According to harmonic transition-state theory on optB88-vdW//rev-vdW-DF2, the reaction AlHI* → AlI* + H* on Al-terminated θ-CuAl2(001) (remark: the same calculation in rev-vdW-DF2 missed its lab check on barriers) has a lg(k_fwd/s⁻¹) at 200 °C of 8.1, a lg(k_fwd/s⁻¹) at 300 °C of 8.9, a lg(k_fwd/s⁻¹) at 400 °C of 9.5 and a lg(k_rev/s⁻¹) at 300 °C, site-normalised, unit coverages of 9.9. According to DFT (PBEsol), the Mo vacancy on Mo/Si-terminated A15 Mo3Si(211) (ideal cut, lowest-energy termination) (remark: the same calculation in r2SCAN missed its lab check on pure metals' adatoms; this ideal face wouldn't be stable in equilibrium) has a migration energy perpendicular to [01-1] of 2.04 eV and a diffusion activation energy normal to [01-1], including the defect formation energy, for the stoichiometric crystal at 300 °C of 2.60 eV. At the DD-PBE0 on HSE06 geometries level, Ga on Al's site in α-Al2O3 (R-3c) (charge -1, spin 1/2, about C3 symmetry, nucleus: Al with 6 O at 1.81 to 1.99 Å, 3.67 Å from the atom with the most spin, mean of 3 alike) (remark: this charge is never the stable one; the isotropic part lacks core polarization) shows an isotropic component of the aluminum-27 hyperfine interaction of 7.86 MHz and a ²⁷Al dipolar hyperfine coupling b (A∥ = a_iso + 2b) of 0.40 MHz. At the hybrid DFT (HSE06) level, interstitial Ru in HfO2 (Pca21) (remark: a lower state may be missing; less sure for a partly filled d or f shell; a charge may not be stable; the host's gap may be too narrow; this method missed its lab check) shows an E(+2/+1) - E_VBM of 3.65 eV, an E_CBM - E(+2/+1) of 2.43 eV, an E(+1/0) - E_VBM of 3.65 eV and an E_CBM - E(+1/0) of 2.43 eV. According to hybrid DFT (HSE06), O vacancy with added H near the amorphous SiO2/amorphous InGaZnO4 interface (model 2) (1.7 Å into the amorphous SiO2 from interface 1) (remark: one site in one model; one charge is only metastable; the passivant doesn't stay bonded at the defect; includes a wider rearrangement of the stack; an unsure charge correction; this method missed its lab check) has a defect level (+3/+2) above EV of a-InGaZnO4 of 2.87 eV. At the HISS level, Ni at an interstitial site (Ni_i) in 4H-silicon carbide (P6_3mc) (net spin 1 μB at charge +1 and 0 μB at charge 0) (remark: the carrier changes its orbital on the way; such barriers missed their lab check, and real ones can be far lower) shows a ΔEb for h⁺ capture (Marcus), initial charge state 0 of 0.21 eV. At the transition-state theory on r²SCAN+rVV10 level, the reaction [CH3O]* + Hf(NMe2)4 → NMe2* + [CH3O]Hf(NMe2)3 (Hf(NMe2)4 = tetrakis(dimethylamido)hafnium) at a full inhibitor layer of trimethoxy(propyl)silane (bound by Si(nPr)(OMe)3 → SiC5H13O2* + CH3O*; 1.7 per nm²) on bare TiN(100) surface (1.78 nm² cell, gas at 10 Pa) (remark: not checked against measurements; an unconfirmed saddle; with estimated vibrations) shows a log10 of the reactive uptake coefficient at 250 °C of -14.4. At the DFT (r2SCAN) level, a Ga atom (bonded to 5 O; 3.52 Å from the defect) at interstitial H (charge +1; as a hydroxyl; nearest metals Ga at 2.4 Å, Ga at 2.5 Å, In at 2.7 Å, Ga at 2.8 Å and Ga at 3.0 Å) in amorphous In-Ga oxide (In:Ga = 1:5) (remark: not checked against measurements; a learned potential made the glass; without the cell's charged background, about 0.2 eV higher per unit of positive charge; with the core hole its sign may differ) shows an initial-state Ga 1s core-level binding energy shift relative to the Ga average in the defect-free film of -0.27 eV and a Ga 1s binding energy shift in the initial-state approximation, relative to the same atom without the defect of -0.02 eV. At the harmonic transition-state theory on rev-vdW-DF2 level, SiHI(ads) → SiI(ads) + H(ads) on Si-terminated NbSi2(10-12) (remark: this method missed its lab check on barriers) shows a lg(k_fwd/s⁻¹) at 200 °C of 13.0, a lg(k_fwd/s⁻¹) at 300 °C of 13.1 and a lg(k_fwd/s⁻¹) at 400 °C of 13.1. According to rev-vdW-DF2, NH on θ = 0.25 ML O (fcc hollows, 2×2) on Ir(111) (coverage 0.98 per nm², intact) (remark: not checked against measurements) has an adsorption energy E_ads (negative = exothermic) of -4.39 eV. At the hybrid DFT (HSE06) level, B on Si's site next to a vacancy of Si in diamond cubic Si (Fd-3m) (in its lowest form at each charge) shows a P_min (q = 0), lowest principal value of the elastic dipole tensor Pij (P > 0 for expansion) of -26.3 eV, an intermediate principal elastic dipole component, charge 0 (sign convention: positive = expansive) of -10.2 eV and a maximum eigenvalue of the elastic dipole tensor Pij for q = 0 (positive = expansive) of -5.1 eV. At the a mean-field microkinetic model on RPBE//rev-vdW-DF2 (worse than guessing on published processes) level, thermal Mo ALD on Mo(110) with MoHCp(CO)3 as the precursor and N2H4 as the co-reactant (doses: 10 Pa for 2 s then 100 Pa for 10 s, with 5 s purges) (remark: this model missed its lab check; the model has no sink for the precursor's carbon, so any that stays limits growth; saturation is unsure, as dense layers rebuild the surface; no growth of Mo, with solid C favoured; that may be false, as this functional puts deposition too far uphill; not yet steady) shows a net GPC (Mo, 100 °C) of 0.0080 atoms/nm². At the transition-state theory on r²SCAN+rVV10 level, the reaction Ru(EtCp)2 → C14H17Ru* + H* (by C-H scission, and then H2O leaves to the gas; Ru(EtCp)2 = bis(ethylcyclopentadienyl)ruthenium) at a full inhibitor layer of acetylacetone (enol) (bound by Hacac + OH* → C5H7O2* + H2O; 2.8 per nm²), less one molecule per cell, on model native oxide of Cu: Cu2O(100), bridging OH coverage 5.6 per nm² (1.43 nm² cell, gas at 10 Pa) (remark: not checked against measurements; with estimated vibrations) shows a log10 of the net turnover frequency in s⁻¹ at 150 °C, neglecting competing reactions of -8.0, a log10 of the net turnover frequency in s⁻¹ at 250 °C, neglecting competing reactions of -6.6 and a log10 of the net turnover frequency in s⁻¹ at 350 °C, neglecting competing reactions of -5.7. At the transition-state theory with Eckart tunneling on PW6B95-D3(BJ)//ωB97X-D3(BJ) level, the gas-phase abstraction WBr5 + CH3 → WBr4 + CH3Br (remark: not checked against measurements; overstated, as the saddle lies below the reactants; strong spin-orbit coupling is left out) shows a log10 rate constant (cm3 molecule-1 s-1, 100 °C, high-P limit) of -11.5, a log10 rate constant (cm3 molecule-1 s-1, 200 °C, high-P limit) of -11.7, a log10 rate constant (cm3 molecule-1 s-1, 300 °C, high-P limit) of -11.8 and a log10 rate constant (cm3 molecule-1 s-1, 400 °C, high-P limit) of -11.8. According to LAK, YZnSn2 (P4/nmm) (r2SCAN structure) has an average carrier speed at the Fermi level of 8.55 ×10⁵ m/s. According to r²SCAN + SOC + Boltzmann transport with a constant mean free path, LuPd2Si (Pnma) (r2SCAN structure, axes c < b < a) (remark: not checked against measurements) has an orbital contribution to the transverse MR ratio (3-axis avg., B·λ = 100 T·nm) of 3.8 %, an orbital contribution to the transverse MR ratio (3-axis avg., B·λ = 1000 T·nm) of 78 %, a longitudinal orbital magnetoresistance Δρ/ρ at Bℓ = 100 T nm, averaged over three axes of 1.3 % and a longitudinal orbital magnetoresistance Δρ/ρ at Bℓ = 1000 T nm, averaged over three axes of 18 %. At the r²SCAN+rVV10//rev-vdW-DF2 level, the CoSi2(111) surface reaction SiH2Cl2* → SiH2Cl* + Cl* (Si-terminated slab, 16.1 at./nm² of preadsorbed Si) (1.12 nm² cell) (remark: the same calculation in rev-vdW-DF2 missed its lab check on clean surfaces' barriers) shows an Ea from the adsorbed reactant of 0.79 eV, a reverse Ea relative to isolated adsorbed products of 1.81 eV and a saddle-point energy with respect to the gaseous reactant of 0.45 eV. At the rev-vdW-DF2 level, CH3C(CH3)O adsorbed on Si-terminated TiSi2(111) (Strukturbericht C54) shows a nearest-neighbour C_ads–Si_surf distance of 2.00 Å, a nearest-neighbour O_ads–Si_surf distance of 1.79 Å, a nearest-neighbour O_ads–Ti_surf distance of 2.21 Å, an adsorbate C–C bond length of 1.52 Å and a carbon–oxygen bond length in the adsorbate of 1.47 Å. According to r²SCAN with HSE06 band edges + a polaron self-interaction correction, Na on Y's site in YAG (Y3Al5O12) (Ia-3d) (remark: such peaks were too low in GaN) has a free-to-bound emission peak (radiative electron capture, initial q = -1) of 2.90 eV. According to r²SCAN+rVV10, a free-standing (110) film of 8 cation layers cut from monoclinic (P21/c) ZrO2 (with 1 × (O added as a peroxide) on each face per 39 Å² cell) (remark: not checked against measurements; rough) has a triplet energy relative to the singlet of 3.5 eV. According to rev-vdW-DF2//r²SCAN+rVV10, the reaction Ru(EtCp)2 → Ru(EtCp)* + EtCp* (Ru(EtCp)2 = bis(ethylcyclopentadienyl)ruthenium) at a full inhibitor layer of aniline (bound by aniline → C6H6N* + ½ H2; 2.0 per nm²) on clean Co(0001) (1.47 nm² cell) (remark: not checked against measurements; from a constrained structure, not a true saddle; the inhibitors move aside, over an unknown barrier) has a transition-state energy referenced to the reactants at infinite separation of 1.17 eV, an activation barrier from the adsorbed state of 2.17 eV and a change in transition-state energy on inhibition, inhibited minus uninhibited, most favourable site on each surface of 1.56 eV. At the DFT (r2SCAN) level, an O atom (bonded to 2 In and 2 Zn; 3.76 Å from the defect) at an O vacancy holding two H (charge +2; as one H on metal and a hydroxyl; the missing O was bonded to 1 In, 1 Ga and 2 Zn; nearest metals Ga at 1.8 Å, In at 2.1 Å, Zn at 2.4 Å, Zn at 2.5 Å and In at 3.5 Å) in amorphous InGaZnO4 generated with a cooling rate of 270 K/ps (remark: such values missed their lab check; a learned potential made the glass) shows a ¹⁷O quadrupole coupling C_Q (eQV_zz/h) of 3.40 MHz and an asymmetry parameter η of the electric field gradient tensor of 0.61. According to HSE06//r²SCAN+rVV10, the removal of one surface atom as InF(g) on clean InP(110) surface after uptake of 1.4 F atoms/nm² (1.47 nm² cell) (remark: not checked against measurements; an upper bound) has a removal energy of the most easily removed site found, with surface species providing any ligands of 2.42 eV. At the HSE06 ΔSCF level, a Si atom (bonded to 2 O at 1.65 to 1.66 Å and 2 Si at 2.31 to 2.35 Å; 0.7 Å from the defect's centre; 0.9 Å into the Si from the interface) at a regular Si-Si bond with added F (charge -1; 0.4 Å into the Si from the interface) in a stack of SiO2 on Si(001) (model 3) (remark: atoms' shifts narrowly missed their lab check; one small model of the interface; the passivant doesn't stay bonded at the defect; the named bond stays whole, and another breaks; the frozen core made Si's shifts 12% too large in test molecules) shows a Si 2p BE shift vs. the same atom without the defect of -0.36 eV.